Task: estimate the ωB97M-V/C-PCM//B3LYP-D4 result for the aqueous cleavage of the Hf-O bond of HfF3-OHf(OH)3 (a cluster model of HfO2) by HCl (3 further explicit waters, etchant at 1 mol/L, its parts already together, a path on which the metal first binds the new group) (remark: this method missed its lab check; the change with temperature is unreliable; the metal has fewer neighbors than in many solids, so may react far more easily than its film; the metal may hold too few waters; ωB97M-V's barriers on metals are below measured ones; forms with a further bridge, which can be much lower, were left out).
Answer: log10 of the pseudo-first-order Eyring rate constant per bond in s⁻¹ at 80 °C and 1 mol/L preassociated etchant 2.1

Q: What does PBE0-D3(BJ)/SMD//B3LYP-D4 give for the aqueous cleavage of the Ge-O bond of Ge(SiH3)3-OH (a cluster model of SiGe) by HF (3 further explicit waters, etchant at 1 mol/L, direct path with no adduct) (remark: this method missed its lab check; the change with temperature is unreliable)?
A: The log10 of the Eyring rate constant per bond (s⁻¹) at 80 °C and 1 M etchant is 1.2.